{"compound": "amorphous Ta58Pb36Nb6 oxide", "method": "r2SCAN+rVV10", "remark": "a learned potential made the glass", "harmonic specific heat at 500 K [J/g·K]": 0.306, "harmonic specific heat at 600 K [J/g·K]": 0.315}
{"compound": "amorphous Sn-Zn-O (cation ratio Sn:Zn = 74:26)", "method": "r2SCAN+rVV10", "remark": "a learned potential made the glass", "harmonic specific heat at 100 K [J/g·K]": 0.169, "harmonic specific heat at 150 K [J/g·K]": 0.249, "harmonic specific heat at 200 K [J/g·K]": 0.312, "harmonic specific heat at 250 K [J/g·K]": 0.359, "harmonic specific heat at 300 K [J/g·K]": 0.393, "harmonic specific heat at 400 K [J/g·K]": 0.437}
{"compound": "amorphous aluminum silicon oxide (Si/(Al+Si) = 0.23)", "method": "r2SCAN+rVV10", "remark": "a learned potential made the glass", "harmonic specific heat at 100 K [J/g·K]": 0.226, "harmonic specific heat at 150 K [J/g·K]": 0.396, "harmonic specific heat at 200 K [J/g·K]": 0.547, "harmonic specific heat at 250 K [J/g·K]": 0.672, "harmonic specific heat at 300 K [J/g·K]": 0.773, "harmonic specific heat at 400 K [J/g·K]": 0.915}
{"compound": "amorphous SiBCN (atomic ratio Si:B:C:N = 48:17:24:11, 2.307 g/cc)", "method": "r2SCAN+rVV10", "remark": "a learned potential made the glass", "harmonic specific heat at 100 K [J/g·K]": 0.227, "harmonic specific heat at 150 K [J/g·K]": 0.405, "harmonic specific heat at 200 K [J/g·K]": 0.559, "harmonic specific heat at 250 K [J/g·K]": 0.686, "harmonic specific heat at 300 K [J/g·K]": 0.788, "harmonic specific heat at 400 K [J/g·K]": 0.933}
{"compound": "amorphous SiON (40.2 at.% Si, 18.5 at.% O and 41.3 at.% N)", "method": "r2SCAN+rVV10", "remark": "a learned potential made the glass", "harmonic specific heat at 500 K [J/g·K]": 0.958, "harmonic specific heat at 600 K [J/g·K]": 1.03}
{"compound": "amorphous Hf70La23Si7 oxynitride with 43% N", "method": "r2SCAN+rVV10", "remark": "a learned potential made the glass", "harmonic specific heat at 500 K [J/g·K]": 0.312, "harmonic specific heat at 600 K [J/g·K]": 0.322}
{"compound": "amorphous Si:H (5 at.% H, 2.381 g/cc)", "method": "r2SCAN+rVV10", "remark": "a learned potential made the glass", "harmonic specific heat at 100 K [J/g·K]": 0.295, "harmonic specific heat at 150 K [J/g·K]": 0.458, "harmonic specific heat at 200 K [J/g·K]": 0.583, "harmonic specific heat at 250 K [J/g·K]": 0.670, "harmonic specific heat at 300 K [J/g·K]": 0.730, "harmonic specific heat at 400 K [J/g·K]": 0.803}
{"compound": "amorphous Cu–Fe–Al–P (55 at.% Cu, 21 at.% Fe, 19 at.% Al and 5 at.% P)", "method": "r2SCAN", "remark": "a learned potential made the glass; some cells are partly ordered", "harmonic specific heat at 500 K [J/g·K]": 0.455, "harmonic specific heat at 600 K [J/g·K]": 0.459}
{"compound": "amorphous Sn–As–Se (13 at.% Sn, 16 at.% As and 71 at.% Se)", "method": "r2SCAN+rVV10", "remark": "a learned potential made the glass", "harmonic specific heat at 100 K [J/g·K]": 0.215, "harmonic specific heat at 150 K [J/g·K]": 0.252, "harmonic specific heat at 200 K [J/g·K]": 0.270, "harmonic specific heat at 250 K [J/g·K]": 0.280, "harmonic specific heat at 300 K [J/g·K]": 0.285, "harmonic specific heat at 400 K [J/g·K]": 0.291}
{"compound": "amorphous HfAlLaON (28.4 at.% Hf, 6.7 at.% Al, 2.2 at.% La, 47.6 at.% O and 15 at.% N)", "method": "r2SCAN+rVV10", "remark": "a learned potential made the glass", "harmonic specific heat at 500 K [J/g·K]": 0.339, "harmonic specific heat at 600 K [J/g·K]": 0.351}
{"compound": "amorphous Ga–Ge–As–Se (23 at.% Ga, 21 at.% Ge, 23 at.% As and 33 at.% Se)", "method": "r2SCAN+rVV10", "remark": "a learned potential made the glass", "harmonic specific heat at 500 K [J/g·K]": 0.328, "harmonic specific heat at 600 K [J/g·K]": 0.330}
{"compound": "amorphous hafnium silicon oxide (Hf₀.₇₅Si₀.₂₅O₂)", "method": "r2SCAN+rVV10", "remark": "a learned potential made the glass", "harmonic specific heat at 100 K [J/g·K]": 0.127, "harmonic specific heat at 150 K [J/g·K]": 0.190, "harmonic specific heat at 200 K [J/g·K]": 0.240, "harmonic specific heat at 250 K [J/g·K]": 0.279, "harmonic specific heat at 300 K [J/g·K]": 0.309, "harmonic specific heat at 400 K [J/g·K]": 0.350}
{"compound": "amorphous Si50K30Zn20 oxide", "method": "r2SCAN+rVV10", "remark": "a learned potential made the glass; the cells have voids", "harmonic specific heat at 500 K [J/g·K]": 0.814, "harmonic specific heat at 600 K [J/g·K]": 0.853}
{"compound": "amorphous Si52Al48 oxide", "method": "r2SCAN+rVV10", "remark": "a learned potential made the glass", "harmonic specific heat at 500 K [J/g·K]": 0.991, "harmonic specific heat at 600 K [J/g·K]": 1.05}
{"compound": "amorphous Si72Ca17Al11 oxynitride with 59% N", "method": "r2SCAN+rVV10", "remark": "a learned potential made the glass", "harmonic specific heat at 500 K [J/g·K]": 0.936, "harmonic specific heat at 600 K [J/g·K]": 0.996}
{"compound": "amorphous silicon magnesium oxide (Mg/(Si+Mg) = 0.29)", "method": "r2SCAN+rVV10", "remark": "a learned potential made the glass", "harmonic specific heat at 500 K [J/g·K]": 0.999, "harmonic specific heat at 600 K [J/g·K]": 1.06}
{"compound": "amorphous SiAlON (24.2 at.% Si, 16.8 at.% Al, 30.1 at.% O and 28.9 at.% N)", "method": "r2SCAN+rVV10", "remark": "a learned potential made the glass", "harmonic specific heat at 100 K [J/g·K]": 0.204, "harmonic specific heat at 150 K [J/g·K]": 0.363, "harmonic specific heat at 200 K [J/g·K]": 0.506, "harmonic specific heat at 250 K [J/g·K]": 0.629, "harmonic specific heat at 300 K [J/g·K]": 0.731, "harmonic specific heat at 400 K [J/g·K]": 0.882}
{"compound": "amorphous As25Ge7Sb6Te62", "method": "r2SCAN+rVV10", "remark": "a learned potential made the glass", "harmonic specific heat at 100 K [J/g·K]": 0.180, "harmonic specific heat at 150 K [J/g·K]": 0.202, "harmonic specific heat at 200 K [J/g·K]": 0.212, "harmonic specific heat at 250 K [J/g·K]": 0.217, "harmonic specific heat at 300 K [J/g·K]": 0.220, "harmonic specific heat at 400 K [J/g·K]": 0.222}
{"compound": "amorphous Co73Zr20Cr7", "method": "r2SCAN", "remark": "a learned potential made the glass", "harmonic specific heat at 100 K [J/g·K]": 0.231, "harmonic specific heat at 150 K [J/g·K]": 0.299, "harmonic specific heat at 200 K [J/g·K]": 0.331, "harmonic specific heat at 250 K [J/g·K]": 0.349, "harmonic specific heat at 300 K [J/g·K]": 0.359, "harmonic specific heat at 400 K [J/g·K]": 0.369}
{"compound": "amorphous Ta–Zr–N (61 at.% Ta, 26 at.% Zr and 13 at.% N)", "method": "r2SCAN", "remark": "a learned potential made the glass; some cells are partly ordered", "harmonic specific heat at 500 K [J/g·K]": 0.178, "harmonic specific heat at 600 K [J/g·K]": 0.179}
{"compound": "amorphous Si:H (27 at.% H, 1.958 g/cc)", "method": "r2SCAN+rVV10", "remark": "a learned potential made the glass", "harmonic specific heat at 500 K [J/g·K]": 0.985, "harmonic specific heat at 600 K [J/g·K]": 1.03}
{"compound": "amorphous hafnium lanthanum titanium oxide (La/(Hf+La+Ti) = 0.21, Ti/(Hf+La+Ti) = 0.21)", "method": "r2SCAN+rVV10", "remark": "a learned potential made the glass", "harmonic specific heat at 100 K [J/g·K]": 0.137, "harmonic specific heat at 150 K [J/g·K]": 0.203, "harmonic specific heat at 200 K [J/g·K]": 0.254, "harmonic specific heat at 250 K [J/g·K]": 0.292, "harmonic specific heat at 300 K [J/g·K]": 0.320, "harmonic specific heat at 400 K [J/g·K]": 0.354}
{"compound": "amorphous Ge32S38Te30", "method": "r2SCAN+rVV10", "remark": "a learned potential made the glass", "harmonic specific heat at 100 K [J/g·K]": 0.211, "harmonic specific heat at 150 K [J/g·K]": 0.259, "harmonic specific heat at 200 K [J/g·K]": 0.286, "harmonic specific heat at 250 K [J/g·K]": 0.302, "harmonic specific heat at 300 K [J/g·K]": 0.312, "harmonic specific heat at 400 K [J/g·K]": 0.323}
{"compound": "amorphous aluminum magnesium hafnium silicon oxide (Mg/(Al+Mg+Hf+Si) = 0.27, Hf/(Al+Mg+Hf+Si) = 0.18, Si/(Al+Mg+Hf+Si) = 0.14)", "method": "r2SCAN+rVV10", "remark": "a learned potential made the glass", "harmonic specific heat at 100 K [J/g·K]": 0.185, "harmonic specific heat at 150 K [J/g·K]": 0.305, "harmonic specific heat at 200 K [J/g·K]": 0.405, "harmonic specific heat at 250 K [J/g·K]": 0.485, "harmonic specific heat at 300 K [J/g·K]": 0.547, "harmonic specific heat at 400 K [J/g·K]": 0.632}
{"compound": "amorphous SiMgON (29.3 at.% Si, 13.2 at.% Mg, 28.7 at.% O and 28.7 at.% N)", "method": "r2SCAN+rVV10", "remark": "a learned potential made the glass", "harmonic specific heat at 500 K [J/g·K]": 0.995, "harmonic specific heat at 600 K [J/g·K]": 1.06}
{"compound": "amorphous Ge26Ga8Te66", "method": "r2SCAN+rVV10", "remark": "a learned potential made the glass", "harmonic specific heat at 100 K [J/g·K]": 0.180, "harmonic specific heat at 150 K [J/g·K]": 0.204, "harmonic specific heat at 200 K [J/g·K]": 0.214, "harmonic specific heat at 250 K [J/g·K]": 0.219, "harmonic specific heat at 300 K [J/g·K]": 0.222, "harmonic specific heat at 400 K [J/g·K]": 0.225}
{"compound": "amorphous SiCN (atomic ratio Si:C:N = 39:48:13, 2.506 g/cc)", "method": "r2SCAN+rVV10", "remark": "a learned potential made the glass", "harmonic specific heat at 100 K [J/g·K]": 0.183, "harmonic specific heat at 150 K [J/g·K]": 0.359, "harmonic specific heat at 200 K [J/g·K]": 0.523, "harmonic specific heat at 250 K [J/g·K]": 0.662, "harmonic specific heat at 300 K [J/g·K]": 0.776, "harmonic specific heat at 400 K [J/g·K]": 0.942}
{"compound": "amorphous tin gallium zinc oxide (Ga/(Sn+Ga+Zn) = 0.27, Zn/(Sn+Ga+Zn) = 0.1)", "method": "r2SCAN+rVV10", "remark": "a learned potential made the glass", "harmonic specific heat at 500 K [J/g·K]": 0.478, "harmonic specific heat at 600 K [J/g·K]": 0.495}
{"compound": "amorphous Ge–As–Te–Se (28 at.% Ge, 28 at.% As, 23 at.% Te and 21 at.% Se)", "method": "r2SCAN+rVV10", "remark": "a learned potential made the glass", "harmonic specific heat at 500 K [J/g·K]": 0.281, "harmonic specific heat at 600 K [J/g·K]": 0.282}
{"compound": "amorphous SiAlON (27.2 at.% Si, 11.7 at.% Al, 39.8 at.% O and 21.4 at.% N)", "method": "r2SCAN+rVV10", "remark": "a learned potential made the glass", "harmonic specific heat at 100 K [J/g·K]": 0.216, "harmonic specific heat at 150 K [J/g·K]": 0.374, "harmonic specific heat at 200 K [J/g·K]": 0.513, "harmonic specific heat at 250 K [J/g·K]": 0.632, "harmonic specific heat at 300 K [J/g·K]": 0.732, "harmonic specific heat at 400 K [J/g·K]": 0.880}
{"compound": "amorphous Ca–Mg (55 at.% Ca and 45 at.% Mg)", "method": "r2SCAN", "remark": "a learned potential made the glass", "harmonic specific heat at 100 K [J/g·K]": 0.549, "harmonic specific heat at 150 K [J/g·K]": 0.649, "harmonic specific heat at 200 K [J/g·K]": 0.692, "harmonic specific heat at 250 K [J/g·K]": 0.714, "harmonic specific heat at 300 K [J/g·K]": 0.726, "harmonic specific heat at 400 K [J/g·K]": 0.739}
{"compound": "amorphous Hf82Al18 oxynitride with 14% N", "method": "r2SCAN+rVV10", "remark": "a learned potential made the glass", "harmonic specific heat at 500 K [J/g·K]": 0.343, "harmonic specific heat at 600 K [J/g·K]": 0.356}